| crystal | system | method | remark | smallest-magnitude principal value of the ²⁹Si hyperfine tensor [MHz] | intermediate-magnitude principal value of the ²⁹Si hyperfine tensor [MHz] | silicon-29 hyperfine interaction along the principal axis of strongest coupling [MHz] |
|---|---|---|---|---|---|---|
| silicon | defect pair of substitutional indium and substitutional aluminum, charge -1, spin 1/2, about C3v symmetry, nucleus: Si with 4 Si at 2.35 to 2.36 Å, 7.92 Å from the atom with the most spin, mean of 3 alike | HSE06 | the isotropic part lacks core polarization | -8.43 | -8.76 | -13.5 |